Calculated properties

| Formula | Symmetry | System | Functional | Remark | Result |
|---|---|---|---|---|---|
| (W_Ga + F) near the a-SiO$_2$/a-InGaZnO$_4$ interface (model 2) | - | 2.5 Å from interface 1 on the amorphous InGaZnO$_4$ side | HSE06 | one site in one model; the glass itself may hold the carrier; includes a wider rearrangement of the stack; this method missed its lab check | E(+2/+1) − E$_V$, with E$_V$ of amorphous InGaZnO$_4$ 2.60 eV |
| a rearranged form of amorphous InGaZnO4 with OH, after replacing 5.2 OH per nm² by Br | - | 1.16 nm² cell | r²SCAN+rVV10 | a rebuilt layer, which a real surface needn't reach; one patch of a glass that a learned potential made | number of back bonds broken in the simulation cell 6 |
| Ga-Zn-O in the amorphous phase (Ga:Zn at. ratio 5:1) | - | O atom (bonded to 1 Ga and 2 Zn; 2.83 Å from the defect) at an O vacancy holding one H (charge +1; as H on metal; the missing O was bonded to 3 Ga; nearest metals Ga at 1.7 Å, Ga at 1.8 Å, Ga at 2.2 Å, Ga at 3.5 Å and Ga at 3.5 Å) | HSE06 on r²SCAN geometries | such values missed their lab check; a learned potential made the glass | ¹⁷O NMR quadrupolar coupling parameter C_Q 4.94 MHz |
| BeTa$_2$ | I4/mcm | r2SCAN-optimized geometry | r²SCAN + Boltzmann transport with a constant mean free path | not checked against measurements | relative resistivity change in a transverse magnetic field (orbital effect, averaged over three axes, B times mean free path of 100 T nm) 1.8 %; relative resistivity change in a transverse magnetic field (orbital effect, averaged over three axes, B times mean free path of 1000 T nm) 58 %; three-axis-averaged longitudinal orbital magnetoresistance at Bλ = 100 T·nm 0.72 %; three-axis-averaged longitudinal orbital magnetoresistance at Bλ = 1000 T·nm 14 % |
| electron-impact production of I⁺ from gaseous FeI with neutral Fe and 2 free electrons in the final state | - | - | r²SCAN-D4//ωB97X-D3(BJ) | not checked against measurements; includes a large, rough spin-orbit shift; a ground state's spin is unsure | E$_{th}$ (thermochemical, 0 K) 12.97 eV |
| adsorbate-free Ru (0001) facet | - | C atom (bonded to 2 C, and to 3 Ru of the surface; one of 2 alike) of intact adsorbed 3-hexyne, coverage = 0.99/nm2 | r²SCAN ΔSCF on r²SCAN+rVV10 geometries | not checked against measurements | core-level C 1s binding-energy shift (relative to C bonded to 2 C in gaseous hexyne, after adding the adsorbate-free surface's work function) -0.75 eV; initial-state part of the C 1s shift (relative to C bonded to 2 C in gaseous hexyne, after adding the adsorbate-free surface's work function) 2.89 eV; final-state (screening) part of the C 1s shift (relative to C bonded to 2 C in gaseous hexyne, after adding the adsorbate-free surface's work function) -3.64 eV |
| amorphous SiO$_2$ with 4.1×10¹⁴ OH/cm² | - | bis(acetylacetonato)dicarbonylruthenium adsorbed on a full inhibitor layer of acetic acid (bound by AcOH + OH* → C2H3O2* + H2O; 3.4 per nm²), less one molecule per cell,, slab cell with a surface area of 1.45 nm² | rev-vdW-DF2//r²SCAN+rVV10 | not checked against measurements; one patch of a glass that a learned potential made; the slab has a lower form | energy change on adsorption of the intact molecule (negative if bound) -0.90 eV |
| F on O's site in amorphous In-Ga-Zn oxide (In:Ga:Zn = 3:2:1) | - | charge +1, as a fluoride ion, with F bonded to Ga at 2.11 Å, Ga at 2.14 Å, In at 2.49 Å | r2SCAN | a learned potential made the glass | highest harmonic wavenumber of the defect with the host atoms frozen 300 cm⁻¹; net Bader charge of that fluorine atom -0.81 e |
| a free-standing (001) film of 2 cation layers cut from monoclinic (P21/c) ZrO2 | - | bare | HSE06 on r²SCAN+rVV10 geometries | not checked against measurements; it may have no barrier to the lower form; only metastable | surface energy (mean of both faces) 1.70 J/m2; total energy relative to the bulk m-phase (P21/c) 1421.9 meV per cation; absolute vacuum-level difference between the two surfaces 0.01 eV |
| reaction HMe-amd* → Me-amd* + H* on Sc/Si-terminated ScSi(010) (axes c < a < b) | - | HMe-amd: N,N'-dimethylacetamidine, Me-amd: N,N'-dimethylacetamidinate | rev-vdW-DF2 | this method missed its lab check; the program warned about an electronic state | transition-state energy relative to the adsorbed reactant 0.37 eV; apparent activation energy relative to the gas-phase reactant -1.30 eV |
| aqueous cleavage of the Si-N bond of SiCl(OH)2-NHSiH3 (a cluster model of nitride with leftover Cl) by HF | - | with 3 extra explicit water molecules and 1 M etchant, via an associative route | ωB97M-V/SMD//B3LYP-D4 | this method missed its lab check; ωB97M-V's Si-N barriers are far below those from measured etch rates | gas-phase electronic energy term in the Gibbs free energy barrier ΔG‡ at 25 °C 4.7 kJ/mol; solvation contribution to the Gibbs free energy of activation (implicit solvent, 25 °C) -21.5 kJ/mol; ZPE correction to the activation free energy at 25 °C 5.5 kJ/mol; ΔH$_{therm}$ contribution to ΔG‡(25 °C) -1.9 kJ/mol; entropic contribution (−TΔS‡) to the Gibbs free energy of activation at 25 °C 56.0 kJ/mol |
| reaction HF + Sn(OH)$_3$(OSi(OH)$_3$) → SiF(OH)$_3$ + Sn(OH)$_4$ in aqueous solution | - | 1 M undissociated species in pure water, implicit solvent only | PBE0-D3(BJ)/SMD//B3LYP-D4 | checked against only a few measurements; the continuum hydrates HF too weakly | ΔG at 25 °C -38.7 kJ/mol |
| Ga_Hf near the a-HfO$_2$/a-InGaZn$_4$O$_7$ interface | - | layer: amorphous HfO$_2$, distance from interface 1: 3.8 Å, bonded atoms: 7 O | HISS | one site in one model; shallow levels aren't counted; includes a wider rearrangement of the stack; its depth differs with its charge | stable charge state at the VBM of amorphous InGaZn$_4$O$_7$ 1 e; defect charge state with the Fermi level at the conduction band edge of amorphous InGaZn$_4$O$_7$ -1 e |
| the reaction Mo(NH3)Br2* → Mo(NH3)Br* + Br* on Mo/N-terminated β-Mo2N(001) | - | - | rev-vdW-DF2 | this method missed its lab check | transition-state energy relative to the adsorbed reactant 0.53 eV |
| F⁻-mediated splitting of Ge(SiH$_3$)(OH)$_2$-SiH$_3$ (SiGe model cluster) at its Ge–Si bond under aqueous conditions | - | with 4 extra explicit water molecules and 1 M etchant, via an associative route | ωB97M-V/C-PCM//B3LYP-D4 | this method missed its lab check; ωB97M-V's barriers for Ge and SiGe are far above those from measured etch rates | Gibbs free energy barrier at 25 °C (largest rise from the reactants or any preceding minimum) 120.0 kJ/mol; log10 of the reaction rate per bond in 1/s from the Eyring equation at 25 °C with 1 M etchant -8.2 |
| rutile TiO$_2$ with 1 Ba_Ti and 1 V_O per 8-f.u. cell | - | most stable ordering identified (Cm), optimized at zero stress, undistorted rutile axes labeled so that a ≤ b | LDA | the same calculation in r2SCAN+rVV10 missed its lab check; the rutile cell is partly reconstructed; undoped rutile TiO2 comes out much too soft | polar soft-mode frequency ω$_{SM}$ along a 238 cm⁻¹; soft phonon frequency for polarization along b 238 cm⁻¹; soft TO mode frequency for E ∥ c 213 cm⁻¹; relative weight of the soft mode in the phonon part of the permittivity (E ∥ a) 0.15; Δε$_{soft}$/ε$_{ion}$ along b 0.15; relative weight of the soft mode in the phonon part of the permittivity (E ∥ c) 0.17 |
| monoclinic HfO$_2$ | P2$_1$/c | O vacancy paired with a C-on-O substitution, charge +1, spin 1/2, on the O site with 4 Hf at a mean 2.20 Å and the O site with 3 Hf at a mean 2.08 Å, about C1 symmetry, nucleus: O with 4 Hf at 2.13 to 2.31 Å, 2.65 Å from the atom with the most spin | HSE06 | this charge is never the stable one; the sign means little, as η is near 1 | C$_Q$(¹⁷O) -0.93 MHz; asymmetry parameter of the electric-field-gradient (EFG) tensor 0.92 |
| the gas-phase dissociative electron attachment e⁻ + Hf(NMe2)3(OH) → Hf(NMe2)3⁻ + OH | - | - | PBE0-D3(BJ)//ωB97X-D3(BJ) | not checked against measurements | E$_{th}$ (thermochemical, 0 K) 5.50 eV |
| MeCHO adsorbed on amorphous Si3N4 with 4.3 NH2 and 4.3 NH per nm² | - | adsorbed without dissociation, 0.86/nm² | r²SCAN+rVV10 | one small patch, and a learned potential made the glass; the surface is metastable, as it has a lower form; at best metastable, as a reacted form is lower in r2SCAN+rVV10 | distortion energy of the surface on adsorption 1.55 eV; adsorbate distortion energy 1.90 eV; adsorbate-slab interaction energy, excluding deformation energies -4.22 eV; nonlocal correlation contribution to the adsorption energy (dispersion) -0.29 eV |
| a-InGaZnO (In:Ga:Zn = 3:1:1) | - | metal with a share of the trapped electrons at interstitial H (charge -1; with two electrons trapped on metals) | LAK on r²SCAN geometries | such values missed their lab check, which had only other elements; a learned potential made the glass; most sites may ionize in a larger cell; most sites include a lasting rearrangement of the glass; most sites are probably less stable than at charge +1 | mean magnitude of the ¹¹⁵In quadrupolar coupling constant C_Q over 17 sites where that atom is In 285 MHz; smallest absolute ¹¹⁵In quadrupole coupling constant C_Q among 17 sites where the atom is In 132 MHz; max. absolute ¹¹⁵In QCC (C_Q, 17 In sites) 463 MHz; 1σ dispersion in the magnitude of C_Q (e²qQ/h) for ¹¹⁵In over 17 indium sites 105 MHz; absolute value of C_Q(¹¹⁵In), averaged over the 4 sites with 3-fold oxygen coordination 354 MHz; absolute value of C_Q(¹¹⁵In), averaged over the 8 sites with 4-fold oxygen coordination 315 MHz |
| AbA-BcB-AbA-BcB-stacked 4-layer WSe$_2$ | - | stacking read from the bottom up, capitals denote anions, electrostatically doped in a symmetric double-gate geometry, carrier temperature 300 K, ions clamped | LDA | not checked against measurements | fraction of the doped electrons in layer 1 from the bottom at n = 0.3×10¹³ cm⁻² 0.17; fraction of the doped electrons in layer 2 from the bottom at n = 0.3×10¹³ cm⁻² 0.29; fraction of the doped electrons in layer 3 from the bottom at n = 0.3×10¹³ cm⁻² 0.39; fraction of the doped electrons in layer 4 from the bottom at n = 0.3×10¹³ cm⁻² 0.15; fraction of the doped electrons in layer 1 from the bottom at n = 1×10¹³ cm⁻² 0.19; fraction of the doped electrons in layer 2 from the bottom at n = 1×10¹³ cm⁻² 0.29 |
| 1L-MoSSe on 1L-WSe$_2$ (AbA/BaB, Se-Mo-S bottom to top) | - | atomic planes listed from the bottom, A/B/C for anions, layers strained to share one in-plane unit cell | rev-vdW-DF2 | not checked against measurements | electrostatic potential jump from the vacuum below to the vacuum above -775.5 mV; interlayer shear mode (SM) frequency for rigid layers 18.3 cm⁻¹; interlayer breathing mode of rigid layers 30.6 cm⁻¹ |
| amorphous Al2O3 | - | one Ne atom, at one cell's bottleneck, in a ring of 5 Al and 5 O atoms, centred 1.82 Å from the nearest atom of the undisturbed glass, closest contact Ne to Al 2.01 Å | transition-state theory on r²SCAN+rVV10 | not checked against measurements; a learned potential made the glass; uncertain by an order of magnitude or more; a real film may be far more permeable | decadic logarithm of the gas permeability coefficient in mol·m⁻¹·s⁻¹·Pa⁻¹ for that cell at infinite dilution and 25 °C -58.2; decadic logarithm of the gas permeability coefficient in mol·m⁻¹·s⁻¹·Pa⁻¹ for that cell at infinite dilution and 200 °C -41.9; decadic logarithm of the gas permeability coefficient in mol·m⁻¹·s⁻¹·Pa⁻¹ for that cell at infinite dilution and 400 °C -33.7 |
| CH2N(C)CH2 adsorbed on Ni-terminated δ-Ni2Si(100) (axes b < a < c) | - | - | rev-vdW-DF2 | this method missed its lab check | formation energy relative to CH$_4$(g), NH$_3$(g) and H$_2$(g) 4.50 eV |